First-principles data

crystal  system  functional  remark  energy required to remove the O atom to a free neutral atom at fixed defect charge -1 [eV]
N vacancy complexed with added oxygen near the interface of a Si3N4 film with its Si(001) substrate  in the amorphous Si3N4, 0.3 Å away from interface 1  HISS  one site in one model; the defect moves or rebonds away from this site; includes a wider rearrangement of the stack; not checked against measurements  7.18